DFT results

We ran r²SCAN+rVV10 on an O atom (in C8H21HfN2O2; bonded to C and Hf) of the adsorbed product of the step O-Hf(NEtMe)3* + glycol → O-Hf(NEtMe)2(OCH2CH2OH)* + HNEtMe (earlier: Hf(NEtMe)4 binds at O-H and loses NEtMe as HNEtMe) on α-cristobalite SiO2(101) with 4.9 single silanols per nm² (coverage 0.61 per nm²) (remark: the product may have lower forms) and found that its bonded O–C distance is 1.39 Å, its bonded O–Hf distance is 1.94 Å and its height above the topmost non-hydrogen atom of the adsorbate-free surface is 2.5 Å.